{"formula": "monoclinic HfO2", "sg": "P21/c, no. 14", "case": "Sr atom occupying a Hf lattice site adjacent to interstitial Cu (Sr_Hf–Cu_i), charge +2, spin 1/2, about C1 symmetry, nucleus: Hf with 7 O at 2.01 to 2.45 Å, 2.04 Å from the atom with the most spin", "xc": "PBEsol on HSE06 geometries", "site spin magnetisation (Voronoi-cell integration) [electrons]": -0.010}